{"compound": "LiYTi2O6", "space_group": "R3", "system": "+1% uniaxial strain along [11-20]", "method": "r2SCAN", "elastic strain energy [meV per atom]": 0.581, "uniaxial stress (tension positive) [GPa]": 1.628}
{"compound": "FePt2Zn", "space_group": "P4/mmm", "system": "(001)-plane biaxial strain: +2.4%", "method": "LDA", "near-Fermi-level density of states (DOS, window half-width ≈ 0.2 eV) [states/eV per atom]": 0.463, "mean Fermi speed [10⁵ m/s]": 5.330, "near-E_F spin polarization [%]": -42.27, "max. atomic spin moment m_s [Bohr magnetons]": 2.823, "orbital magnetic moment μ_L of the most magnetic species [Bohr magnetons]": 0.080, "elastic strain energy [meV per atom]": 11.46}
{"compound": "Ge4Sn4S2Te5Se", "space_group": "P2/m", "system": "(001)-plane biaxial strain: +1.5%", "method": "r2SCAN", "elastic strain energy [meV per atom]": 2.871, "mean in-plane stress σ_∥ (positive = tensile) [GPa]": 1.203}
{"compound": "VTaMnGe", "space_group": "F-43m", "system": "fixed VCrMnGe cell", "method": "PBEsol+SOC", "near-Fermi-level density of states (DOS, window half-width ≈ 0.2 eV) [states/eV per atom]": 1.071, "max. atomic spin moment m_s [Bohr magnetons]": 0.001}
{"compound": "Zr2FeSi2", "space_group": "C2/m", "system": "-1.5% uniaxial strain along [001]", "method": "PBEsol", "near-Fermi-level density of states (DOS, window half-width ≈ 0.2 eV) [states/eV per atom]": 0.537, "elastic strain energy [meV per atom]": 2.672, "uniaxial stress (tension positive) [GPa]": -3.762}
{"compound": "V2SnO6", "space_group": "P-31m", "system": "spins ferromagnetic", "method": "r2SCAN", "magnetization M [μB/atom]": 0.22}
{"compound": "Mn4WIn3", "space_group": "P4/mmm", "method": "MS-B86bl", "remark": "doubtful: it includes the strain energy of another functional's geometry", "ΔE_f [eV atom⁻¹]": 0.17}
{"compound": "RbCdInI4Br2", "space_group": "C2", "system": "(001)-plane biaxial strain: -0.75%", "method": "PBEsol", "elastic strain energy [meV per atom]": 0.368, "mean in-plane stress σ_∥ (positive = tensile) [GPa]": -0.175}
{"compound": "In3Lu4Ga", "space_group": "P4/mmm", "method": "PET-OMAD-S (machine-learned potential)", "isotropic shear modulus μ (Hill approximation) [GPa]": 31.29, "modulus of elasticity (Hill average) [GPa]": 81.19, "C11 [GPa]": 97.72, "C12 [GPa]": 38.01, "C13 [GPa]": 59.58, "C33 [GPa]": 95.17}
{"compound": "Ruddlesden–Popper Ba3Hf2S7", "space_group": "I4/mmm", "method": "HSE06", "cell volume per atom [A^3/atom]": 26.2}
{"compound": "Sc3Nb3Rh4In6", "space_group": "Amm2", "method": "GAM", "near-Fermi-level density of states (DOS, window half-width ≈ 0.4 eV) [states/eV per atom]": 0.744}
{"compound": "MgHgGe2P4", "space_group": "I-4", "system": "ε_[001] = +1.2%, uniaxial", "method": "TM", "hole effective mass m_h* harmonically averaged over directions [mₑ]": 0.290, "elastic strain energy [meV per atom]": 0.428, "uniaxial stress (tension positive) [GPa]": 0.525}
{"compound": "InGa6N7", "space_group": "R3m", "method": "PET-OMat-S (machine-learned potential)", "remark": "without LO-TO splitting", "maximum zone-center phonon frequency (no LO-TO splitting) [cm-1]": 691}
{"compound": "YAuOS", "space_group": "Cmme", "system": "on the lattice of LaAuOS", "method": "PBEsol", "theoretical direct band gap [eV]": 0.568}
{"compound": "Rh5Co", "space_group": "P4/mmm", "system": "ε_[001] = -3%, uniaxial", "method": "MS1", "near-Fermi-level density of states (DOS, window half-width ≈ 0.4 eV) [states/eV per atom]": 1.219, "max. atomic spin moment m_s [Bohr magnetons]": 2.037}
{"compound": "K2Li4SbAs", "space_group": "Pmm2", "system": "(001)-plane biaxial strain: +0.75%", "method": "PBEsol+D3(BJ)", "cell volume per atom [A^3/atom]": 22.9}